{"formula": "amorphous HfO₂ with 6.7×10¹⁴ OH/cm²", "case": "reaction Zr(NMe2)4 → ZrC8H24N4(H)* (in which the surface's O-H bond parts, with what it took from the surface in brackets; Zr(NMe2)4 = tetrakis(dimethylamido)zirconium), supercell area of 1.19 nm²", "xc": "HSE06-D3(BJ)//r2SCAN+rVV10", "remark": "r2SCAN+rVV10 missed its lab check on barriers; from a constrained structure, not a true saddle; one patch of a glass that a learned potential made", "transition-state energy (relative to the separated reactants) [eV]": -2.45}
{"formula": "clean Mo(110)", "case": "reaction [C5H7O2]* + Mo(CO)6 → [C5H7O2]Mo(CO)5* + CO at a full inhibitor layer of acetylacetone (enol) (bound by Hacac → C5H7O2* + ½ H2; 3.3 per nm²), supercell area of 1.54 nm²", "xc": "rev-vdW-DF2//r2SCAN+rVV10", "remark": "not checked against measurements; an unconfirmed saddle", "transition-state energy (relative to the separated reactants) [eV]": 1.91, "activation barrier (from the adsorbed state) [eV]": 2.28}
{"formula": "amorphous SiO₂ with 4.1×10¹⁴ OH/cm²", "case": "reaction O-H* + Ru(tmm)(CO)3 → O-Ru(CO)3(tmm·H)* (Ru(tmm)(CO)3 = tricarbonyl(trimethylenemethane)ruthenium) at a full inhibitor layer of butyl(dimethylamino)dimethylsilane (bound by SiMe2(nBu)(NMe2) + H* → SiC6H15* + C2H7N; 2.1 per nm²), less one molecule per cell,, supercell area of 1.45 nm²", "xc": "optB88-vdW//r2SCAN+rVV10", "remark": "not checked against measurements; from a constrained structure, not a true saddle; one patch of a glass that a learned potential made; the slab has a lower form", "transition-state energy (relative to the separated reactants) [eV]": 0.37, "activation barrier (from the adsorbed state) [eV]": 1.25, "shift of the transition-state energy by the inhibitor (inhibited less uninhibited surface, each at its best site) [eV]": 0.47}
{"formula": "amorphous Al₂O₃ with 7.2×10¹⁴ OH/cm²", "case": "reaction O-H* + MoCl5 → O-MoCl4* + HCl at a full inhibitor layer of ethanol (bound by EtOH + OH* → C2H5O* + H2O; 5.4 per nm²), supercell area of 1.11 nm²", "xc": "r2SCAN+rVV10", "remark": "not checked against measurements; from a constrained structure, not a true saddle; one patch of a glass that a learned potential made; the slab has a lower form", "transition-state energy (relative to the separated reactants) [eV]": 0.95, "activation barrier (from the adsorbed state) [eV]": 1.97, "shift of the transition-state energy by the inhibitor (inhibited less uninhibited surface, each at its best site) [eV]": 2.26}
{"formula": "amorphous Si₃N₄ film surface with NH₂ and NH site densities of 4.3 and 4.3 nm⁻², respectively", "case": "reaction N-H* + Hf(NMe2)4 → N-Hf(NMe2)3* + HNMe2 (Hf(NMe2)4 = tetrakis(dimethylamido)hafnium) at a full inhibitor layer of butanoic acid (bound by nPrCOOH + NH2* → C4H7O2* + NH3; 4.3 per nm²), less one molecule per cell,, supercell area of 1.16 nm²", "xc": "HSE06-D3(BJ)//r2SCAN+rVV10", "remark": "not checked against measurements; an unconfirmed saddle; its edge-sharing tetrahedra may be unusually reactive; one patch of a glass that a learned potential made; the slab has a lower form", "transition-state energy (relative to the separated reactants) [eV]": 1.44, "activation barrier (from the adsorbed state) [eV]": 2.18, "shift of the transition-state energy by the inhibitor (inhibited less uninhibited surface, each at its best site) [eV]": 2.37}
{"formula": "bare Cu(111)", "case": "reaction Hf(NMe2)4 → Hf(NMe2)3* + NMe2* (Hf(NMe2)4 = tetrakis(dimethylamido)hafnium) at a full inhibitor layer of pyrrole (bound by pyrrole → C4H4N* + ½ H2; 4.0 per nm²), less one molecule per cell,, 1.48 nm² cell", "xc": "optB88-vdW//r2SCAN+rVV10", "remark": "not checked against measurements; from a constrained structure, not a true saddle; the inhibitors move aside, over an unknown barrier", "transition-state energy (relative to the separated reactants) [eV]": -1.01, "activation barrier (from the adsorbed state) [eV]": 0.35}
{"formula": "clean TiN(100) surface", "case": "reaction RuO4 → RuO3* + O* at a full inhibitor layer of butanethiol (bound by BuSH → C4H9S* + ½ H2; 5.6 per nm²), supercell area of 1.78 nm²", "xc": "rev-vdW-DF2//r2SCAN+rVV10", "remark": "not checked against measurements; a surface atom is drawn up, over an unknown barrier; from a constrained structure, not a true saddle; other bonds change too; the inhibitors move aside, over an unknown barrier; the reference layer relaxed to a lower form; the top may be a constrained point on the way into the layer", "transition-state energy (relative to the separated reactants) [eV]": 1.06, "shift of the transition-state energy by the inhibitor (inhibited less uninhibited surface, each at its best site) [eV]": 6.67}
{"formula": "amorphous Ta2O5 with 4.7 OH per nm²", "case": "reaction [C6H5N]H* + Ru(EtCp)2 → [C6H5N]Ru(EtCp)* + EtCpH (Ru(EtCp)2 = bis(ethylcyclopentadienyl)ruthenium) at a full inhibitor layer of aniline (bound by aniline + OH* → C6H6N* + H2O; 3.9 per nm²), 1.27 nm² cell", "xc": "r2SCAN+rVV10", "remark": "not checked against measurements; a higher saddle may lie on the way; a spectator ligand has slipped on or left its metal; an unconfirmed saddle; one patch of a glass that a learned potential made; the slab has a lower form", "transition-state energy (relative to the separated reactants) [eV]": 3.09, "activation barrier (from the adsorbed state) [eV]": 3.80}